Simulation summary

1. Mo1 Te4 Ti1 (P-3m1): PBE density of states within about 0.2 eV of the Fermi level 0.488 states/eV per atom
2. Mo1 P4 Ta2 V1 (Pm), +2% uniaxial deformation along [010], cell otherwise fixed: PBE density of states within about 0.2 eV of the Fermi level 0.407 states/eV per atom, energy relative to the unstrained cell 4.409 meV/atom, uniaxial stress, positive in tension 4.568 GPa